Within a study of an altermagnet's splitting in HSE06 (with r²SCAN+rVV10's k-mesh correction), FeAlO₂(OH)₂ in No. 43 (remark: from a coarse k-mesh) is found to have a HSE06-calculated average altermagnetic (AM) splitting of opposite-spin bands of 0.103 eV.

Li₂MnOSe in No. 51 was studied in a test of r²SCAN's magnetic order (no splitting calculated), where its HSE06-calculated average altermagnetic (AM) splitting of opposite-spin bands equals 0.000 eV.

Within a test of r²SCAN's magnetic order (no splitting calculated), CsCr5S8 in C2/m is found to have a HSE06-calculated average altermagnetic (AM) splitting of opposite-spin bands of 0.000 eV.

Na2MnH2O in Cc was studied in a study of an altermagnet's splitting in HSE06 (with r²SCAN's k-mesh correction) (remark: from a coarse k-mesh), where its HSE06-calculated average altermagnetic (AM) splitting of opposite-spin bands equals 0.108 eV.

Within a test of r²SCAN+U's magnetic order (no splitting calculated), double perovskite La₂NiPtO₆ is found to have a HSE06-calculated average altermagnetic (AM) splitting of opposite-spin bands of 0.000 eV.

Ca2NiH5 in Pmn21 was studied in a study of an altermagnet's splitting in HSE06 (with r²SCAN's k-mesh correction) (remark: from a coarse k-mesh), where its HSE06-calculated average altermagnetic (AM) splitting of opposite-spin bands equals 0.032 eV.

Within a test of r²SCAN's magnetic order (no splitting calculated), LiNiH₃ in No. 221 is found to have a HSE06-calculated average altermagnetic (AM) splitting of opposite-spin bands of 0.000 eV.

K₃NbH₆ in No. 14 was studied in a test of r²SCAN's magnetic order (no splitting calculated), where its HSE06-calculated average altermagnetic (AM) splitting of opposite-spin bands equals 0.000 eV.

Within a study of an altermagnet's splitting in HSE06 (with r²SCAN+U's k-mesh correction), Cr₃O₂F₅ in No. 15 is found to have a HSE06-calculated average altermagnetic (AM) splitting of opposite-spin bands of 0.028 eV.

Within a test of r²SCAN+U's magnetic order (no splitting calculated), CrOF₂ in No. 9 is found to have a HSE06-calculated average altermagnetic (AM) splitting of opposite-spin bands of 0.000 eV.

Within a study of an altermagnet's splitting in HSE06 (with r²SCAN's k-mesh correction), epsilon-FeO(OH) is found to have a HSE06-calculated average altermagnetic (AM) splitting of opposite-spin bands of 0.100 eV.

Within a test of r²SCAN+U's magnetic order (no splitting calculated), MoP₂O₇ in No. 4 is found to have a HSE06-calculated average altermagnetic (AM) splitting of opposite-spin bands of 0.000 eV.

MnSnAs2 in Pna21 was studied in a study of an altermagnet's splitting in HSE06 (with PBEsol's k-mesh correction), where its HSE06-calculated average altermagnetic (AM) splitting of opposite-spin bands equals 0.028 eV.

Mn₂GeS₄ in No. 62 was studied in a study of an altermagnet's splitting in HSE06 (with r²SCAN's k-mesh correction) (remark: from a coarse k-mesh), where its HSE06-calculated average altermagnetic (AM) splitting of opposite-spin bands equals 0.021 eV.

Mg₄Mn₂SiO₈ in No. 139 was studied in a study of an altermagnet's splitting in HSE06 (with r²SCAN+U's k-mesh correction) (remark: from a coarse k-mesh), where its HSE06-calculated average altermagnetic (AM) splitting of opposite-spin bands equals 0.121 eV.

Ba2Mn2Sb2O in P63/mmc was studied in a test of r²SCAN+rVV10's magnetic order (no splitting calculated), where its HSE06-calculated average altermagnetic (AM) splitting of opposite-spin bands equals 0.000 eV.

Within a study of an altermagnet's splitting in HSE06 (with r²SCAN+U's k-mesh correction), MnFeF₄ in No. 109 is found to have a HSE06-calculated average altermagnetic (AM) splitting of opposite-spin bands of 0.020 eV.

Within a study of an altermagnet's splitting in HSE06 (with r²SCAN+rVV10's k-mesh correction), BaFeO2(OH) in Ima2 (remark: from a coarse k-mesh) is found to have a HSE06-calculated average altermagnetic (AM) splitting of opposite-spin bands of 0.030 eV.

Within a test of r²SCAN+rVV10's magnetic order (no splitting calculated), OsO2F in P21/c is found to have a HSE06-calculated average altermagnetic (AM) splitting of opposite-spin bands of 0.000 eV.

Within a test of r²SCAN+rVV10's magnetic order (no splitting calculated), TlCuF₃ in No. 140 is found to have a HSE06-calculated average altermagnetic (AM) splitting of opposite-spin bands of 0.000 eV.

YbCrTeO₆ in No. 18 was studied in a test of r²SCAN+U's magnetic order (no splitting calculated), where its HSE06-calculated average altermagnetic (AM) splitting of opposite-spin bands equals 0.000 eV.

SrMnI₄ in No. 88 was studied in a test of r²SCAN+U+rVV10's magnetic order (no splitting calculated), where its HSE06-calculated average altermagnetic (AM) splitting of opposite-spin bands equals 0.000 eV.

ZnCr₂O₄ in No. 227 was studied in a test of r²SCAN's magnetic order (no splitting calculated), where its HSE06-calculated average altermagnetic (AM) splitting of opposite-spin bands equals 0.000 eV.

TlCuMnS₂ in No. 9 was studied in a study of an altermagnet's splitting in HSE06 (with r²SCAN's k-mesh correction) (remark: from a coarse k-mesh), where its HSE06-calculated average altermagnetic (AM) splitting of opposite-spin bands equals 0.084 eV.